Task: estimate the r2SCAN molecular dynamics result for the recoil ejection of AlF from the surface of initially adsorbate-free Al(111) slab with F added at an areal density of 10.9 nm⁻² (one trajectory at 0 K in a 0.83 nm² cell, AlF recoiling as a unit along the outward normal with 8.323 eV, with 4 Al-F bonds to the surface and Al 1.55 Å under the highest atom, departing fragment: kicked atoms with clinging ligands, less any broken away).
Answer: fragment rise at 9.01 fs 0.51 Å, fragment rise at 21.26 fs 1.06 Å, fragment rise at 36.84 fs 1.53 Å, fragment rise at 59.1 fs 2.02 Å, fragment rise at 86.66 fs 2.52 Å and fragment rise at 119.35 fs 3.04 Å

Task: estimate the PBEsol on HSE06 geometries result for substitutional Cu in Ge (at the measured lattice, charge 0, spin 1/2, about Cs symmetry, nucleus: Ge with 4 Ge at 2.45 to 2.48 Å, 3.95 Å from the atom with the most spin, mean of 2 alike) (remark: probably depends on the cell's size; sensitive to the k-mesh).
Answer: net spin within the atom's Voronoi cell 0.013 electrons

Task: estimate the RPBE//rev-vdW-DF2 result for CH₃CH₂I* → CH₃CHI* + H* on Ir(111) with 2.5 Me-amd per nm² (1.61 nm² cell, Me-amd: N,N'-dimethylacetamidinate) (remark: the clean surface's cell may differ in width).
Answer: E_TS(covered) − E_TS(clean), both relative to the gas phase 1.38 eV

Task: estimate the r2SCAN+rVV10 result for the band of the symmetric N-C stretch of CH3 bonded to N (the higher in wavenumber of 2 such; 3 modes per cell) at the reacting site after the step Hf(NMe2)4 → Hf(NMe2)3* + NMe2* on clean AlN(10-10) (A_cell = 0.9 nm²) (remark: the product may have lower forms).
Answer: harmonic frequency ω of the band's lowest-frequency mode 935 cm-1, harmonic frequency ω of the band's highest-frequency mode 958 cm-1, band position in the harmonic approximation with the electric vector perpendicular to the surface 956 cm-1 and ν̃_harm for in-plane polarised light 947 cm-1